Computed values

In2CN2O2 in P63/mmc was studied in DFT-PBEsol, where its electron band mass equals 0.41 m_e. CdCu2O3 in Pmmn was studied in DFT (LDA) (remark: doubtful: it includes the strain energy of another functional's geometry), where its ΔE$_{f}$ equals -0.9 eV/atom. Within PET-OMat-S+D3(BJ) (machine-learned potential), SbAlPAs in Cm, monoclinic is found to have a V/N of 23 Å³ per atom. InPd$_{2}$Zn in P6$_{3}$/mmc, hexagonal was studied in GAM, where its frequency of the lowest Γ-point optical mode (negative values denote imaginary frequencies) equals 19.71 cm-1.